Computed values

- KGd2CuS4 [Cmcm], at a temperature of 600 K: DFT (r2SCAN) κ_L along a 2.0 W/(m·K), lattice contribution to the b-axis thermal conductivity 1.0 W/(m·K), lattice part of the thermal conductivity along c 1.2 W/(m·K)
- In3AsTe3 [Cm], at a temperature of 300 K: r2SCAN+rVV10 κ_L along a 1.8 W/(m·K), lattice contribution to the b-axis thermal conductivity 3.4 W/(m·K), lattice part of the thermal conductivity along c 1.9 W/(m·K)
- Cs2Ba2US6 [C2/m], at a temperature of 600 K: r2SCAN+rVV10 κ_L along a 0.73 W/(m·K), lattice contribution to the b-axis thermal conductivity 0.71 W/(m·K), lattice part of the thermal conductivity along c 0.54 W/(m·K)
- RbAs [P2_12_12_1], at a temperature of 300 K: r2SCAN+rVV10 lattice thermal conductivity κ_L 0.57 W/(m·K), isotopically pure lattice thermal conductivity 0.57 W/(m·K), κ_lat (grain size 100 nm) 0.49 W/(m·K), lattice component of thermal diffusivity 0.47 mm²/s, isochoric heat capacity per unit volume 1.20 MJ/(m³ K), mode-heat-capacity-weighted average anharmonic linewidth as a percentage of frequency 3.5
- Ag3CuF8 [R-3m], at a temperature of 300 K: DFT (r2SCAN) (remark: metallic, and in good metals electrons carry most of the heat; the lattice part leaves out scattering by electrons, so may be too high) κ_L along a 2.3 W/(m·K), lattice contribution to the b-axis thermal conductivity 2.3 W/(m·K), lattice part of the thermal conductivity along c 3.1 W/(m·K)
- Nd3Au3Bi4 [I-43d], at a temperature of 600 K: r2SCAN+rVV10 lattice thermal conductivity κ_L 0.77 W/(m·K), isotopically pure lattice thermal conductivity 0.79 W/(m·K), κ_lat (grain size 100 nm) 0.60 W/(m·K), lattice component of thermal diffusivity 0.50 mm²/s, isochoric heat capacity per unit volume 1.55 MJ/(m³ K), mode-heat-capacity-weighted average anharmonic linewidth as a percentage of frequency 3.3
- ZnRuO4 [P2/c], at 300 K: DFT (r2SCAN) lattice thermal conductivity κ_L 5.1 W/(m·K), isotopically pure lattice thermal conductivity 5.2 W/(m·K), κ_lat (grain size 100 nm) 3.9 W/(m·K), lattice component of thermal diffusivity 1.7 mm²/s, isochoric heat capacity per unit volume 2.98 MJ/(m³ K), mode-heat-capacity-weighted average anharmonic linewidth as a percentage of frequency 2.5
- CaScAlSiO6 [C2], at a temperature of 300 K: DFT (r2SCAN) κ_L along a 5.4 W/(m·K), lattice contribution to the b-axis thermal conductivity 5.1 W/(m·K), lattice part of the thermal conductivity along c 7.1 W/(m·K)
- Li5TaO5 [C2/m], at a temperature of 300 K: DFT (r2SCAN) κ_L along a 3.8 W/(m·K), lattice contribution to the b-axis thermal conductivity 7.7 W/(m·K), lattice part of the thermal conductivity along c 3.8 W/(m·K)
- Y3VO6 [Cmc2_1], at a temperature of 300 K: r2SCAN+U κ_L along a 4.5 W/(m·K), lattice contribution to the b-axis thermal conductivity 4.2 W/(m·K), lattice part of the thermal conductivity along c 5.2 W/(m·K)
- La2ZnSe4 [Fd-3m], at a temperature of 300 K: r2SCAN+rVV10 lattice thermal conductivity κ_L 1.6 W/(m·K), isotopically pure lattice thermal conductivity 1.7 W/(m·K), κ_lat (grain size 100 nm) 1.2 W/(m·K), lattice component of thermal diffusivity 1.2 mm²/s, isochoric heat capacity per unit volume 1.34 MJ/(m³ K), mode-heat-capacity-weighted average anharmonic linewidth as a percentage of frequency 2.9
- SrVTeO6 [P312], at a temperature of 600 K: DFT (r2SCAN) lattice thermal conductivity κ_L 1.9 W/(m·K), isotopically pure lattice thermal conductivity 1.9 W/(m·K), κ_lat (grain size 100 nm) 1.7 W/(m·K), lattice component of thermal diffusivity 0.69 mm²/s, isochoric heat capacity per unit volume 2.77 MJ/(m³ K), mode-heat-capacity-weighted average anharmonic linewidth as a percentage of frequency 7.6
- RbBaPS4 [Pnma], at a temperature of 300 K: r2SCAN+rVV10 lattice thermal conductivity κ_L 0.43 W/(m·K), isotopically pure lattice thermal conductivity 0.43 W/(m·K), κ_lat (grain size 100 nm) 0.40 W/(m·K), lattice component of thermal diffusivity 0.32 mm²/s, isochoric heat capacity per unit volume 1.34 MJ/(m³ K), mode-heat-capacity-weighted average anharmonic linewidth as a percentage of frequency 7.9
- CuCr3O8 [C2/m], at 300 K: r2SCAN+U lattice thermal conductivity κ_L 3.7 W/(m·K), isotopically pure lattice thermal conductivity 3.7 W/(m·K), κ_lat (grain size 100 nm) 3.0 W/(m·K), lattice component of thermal diffusivity 1.4 mm²/s, isochoric heat capacity per unit volume 2.58 MJ/(m³ K), mode-heat-capacity-weighted average anharmonic linewidth as a percentage of frequency 2.7
- AuInS [P2_1/c], at a temperature of 300 K: DFT (r2SCAN) κ_L along a 10 W/(m·K), lattice contribution to the b-axis thermal conductivity 9.0 W/(m·K), lattice part of the thermal conductivity along c 4.4 W/(m·K)
- WMoTeSeS2 [P3m1], at 300 K: r2SCAN+rVV10 (remark: metallic, and in good metals electrons carry most of the heat; the lattice part leaves out scattering by electrons, so may be too high) lattice thermal conductivity κ_L 43 W/(m·K), isotopically pure lattice thermal conductivity 49 W/(m·K), κ_lat (grain size 100 nm) 17 W/(m·K), lattice component of thermal diffusivity 23 mm²/s, isochoric heat capacity per unit volume 1.82 MJ/(m³ K), mode-heat-capacity-weighted average anharmonic linewidth as a percentage of frequency 0.26
- NdBO3 [Pnma], at a temperature of 600 K: DFT (r2SCAN) κ_L along a 2.2 W/(m·K), lattice contribution to the b-axis thermal conductivity 2.1 W/(m·K), lattice part of the thermal conductivity along c 2.2 W/(m·K)
- In2CrS4 [Imma], at a temperature of 300 K: DFT (r2SCAN) κ_L along a 4.7 W/(m·K), lattice contribution to the b-axis thermal conductivity 4.9 W/(m·K), lattice part of the thermal conductivity along c 3.8 W/(m·K)
- PdSb2O6 [P4_2/mnm], at a temperature of 600 K: DFT (r2SCAN) lattice thermal conductivity κ_L 12 W/(m·K), isotopically pure lattice thermal conductivity 12 W/(m·K), κ_lat (grain size 100 nm) 8.0 W/(m·K), lattice component of thermal diffusivity 3.6 mm²/s, isochoric heat capacity per unit volume 3.19 MJ/(m³ K), mode-heat-capacity-weighted average anharmonic linewidth as a percentage of frequency 2.0
- Ca2BN2F [Pnma], at a temperature of 300 K: DFT (r2SCAN) κ_L along a 3.9 W/(m·K), lattice contribution to the b-axis thermal conductivity 6.8 W/(m·K), lattice part of the thermal conductivity along c 2.7 W/(m·K)
- corundum-type Rh2O3, at a temperature of 600 K: DFT (r2SCAN) lattice thermal conductivity κ_L 27 W/(m·K), isotopically pure lattice thermal conductivity 27 W/(m·K), κ_lat (grain size 100 nm) 15 W/(m·K), lattice component of thermal diffusivity 7.5 mm²/s, isochoric heat capacity per unit volume 3.57 MJ/(m³ K), mode-heat-capacity-weighted average anharmonic linewidth as a percentage of frequency 0.92
- BiInTe2 [R3m], at a temperature of 300 K: r2SCAN+rVV10 κ_L along a 0.66 W/(m·K), lattice contribution to the b-axis thermal conductivity 0.66 W/(m·K), lattice part of the thermal conductivity along c 0.42 W/(m·K)
- SrV4O9 [P4/n], at a temperature of 600 K: r2SCAN+U lattice thermal conductivity κ_L 3.7 W/(m·K), isotopically pure lattice thermal conductivity 3.7 W/(m·K), κ_lat (grain size 100 nm) 2.9 W/(m·K), lattice component of thermal diffusivity 1.3 mm²/s, isochoric heat capacity per unit volume 2.83 MJ/(m³ K), mode-heat-capacity-weighted average anharmonic linewidth as a percentage of frequency 2.9
- Ba3CaMo2O9 [C2], at a temperature of 300 K: r2SCAN+U κ_L along a 2.4 W/(m·K), lattice contribution to the b-axis thermal conductivity 2.7 W/(m·K), lattice part of the thermal conductivity along c 2.2 W/(m·K)